Computed values

- Ca4Bi2O in I4/mmm, tetragonal: DFT-PBEsol calculated direct band gap 1.033 eV
- AuCl3 in P2_1/c, monoclinic: DFT (LDA) (remark: doubtful) hole eff. mass (directional harmonic avg.) 2.648 m_e
- KRuO3 in P2_1/c, monoclinic, (001) biaxial strain, ε = +1%: DFT-HSE06 (remark: doubtful: two programs disagree under PBEsol) max. atomic spin moment ms 0.493 μ_B
- AgPt7 in R-3m, rhombohedral: SevenNet-l3i5 (machine-learned potential) elastic stiffness constant C44 39.35 GPa, ν (Hill average) 0.386, longitudinal acoustic velocity (polycrystalline average) 3.896 km/s, polycrystalline shear wave velocity 1.676 km/s, Debye temperature (elastic) 224.2 K